First-principles data

NbVW<sub>2</sub> (Cmmm)
functional: r2SCAN
bulk resistivity at room temperature: 8.2 micro-ohm cm

Cd<sub>3</sub>ZnSe<sub>3</sub>Te (Cm), +1.5% uniaxial strain along [100]
functional: DD-RSH-CAM
calculated E<sub>g</sub> (direct): 1.665 eV

PbNb<sub>2</sub>O<sub>6</sub> (C2/m), -1.5% biaxial strain in the (001) plane
functional: HSE06
remark: without LO-TO splitting
highest-frequency Γ mode without LO–TO splitting: 861 cm⁻¹

CdLaAg2 (R-3m)
functional: PBEsol
electronic density of states near the Fermi level (within about 0.2 eV): 0.777 states/eV per atom
⟨v<sub>F</sub>⟩: 4.573 10⁵ m/s
polycrystalline shear modulus in the Voigt-Reuss-Hill approximation: 20.77 GPa
Young's modulus E in the Hill approximation: 56.28 GPa
single-crystal elastic constant C11: 117.2 GPa
single-crystal elastic constant C12: 58.12 GPa

MgLaSn<sub>2</sub> (P4/mmm)
functional: r2SCAN
remark: doubtful
⟨v<sub>F</sub>⟩: 6.504 10⁵ m/s

Nb<sub>2</sub>W<sub>3</sub>Mo<sub>4</sub> (P-3m1), -1% biaxial strain in the (0001) plane
functional: HISS
calculated VBM–CBM gap: 0.00 eV

K<sub>2</sub>RbSc<sub>3</sub>Te<sub>6</sub> (Cm)
functional: PET-MAD-S 1.6+D3(BJ) (machine-learned potential)
mean atomic volume: 32.5 Å³/atom

AgCuAl<sub>2</sub>O<sub>4</sub> (P-6m2), -3.6% biaxial strain in the (0001) plane, other dimensions held
functional: r2SCAN
average nearest-neighbor distance: 1.888 angstrom
shortest Al–X distance (X in the first shell): 1.868 angstrom
longest Al–X distance (X = first-shell neighbor): 1.869 angstrom

ThOHCl (R-3m)
functional: SevenNet-0+D3(BJ) (machine-learned potential)
polycrystalline shear modulus in the Voigt-Reuss-Hill approximation: 21.35 GPa
Young's modulus E in the Hill approximation: 55.42 GPa
single-crystal elastic constant C11: 171.7 GPa
single-crystal elastic constant C12: 59.29 GPa
single-crystal elastic constant C13: 8.02 GPa
single-crystal elastic constant C33: 38.95 GPa

Mo<sub>2</sub>O<sub>3</sub> (R-3c), +1% uniaxial strain along [11-20]
functional: PBEsol
lowest zone-centre optic mode frequency (negative when imaginary): 242.1 cm⁻¹

Si<sub>3</sub>C (R3m)
functional: PBEsol
mean atomic volume: 14.2 Å³/atom

NiAu<sub>2</sub>Zn (Pmmm)
functional: PBEsol
mean atomic volume: 14.4 Å³/atom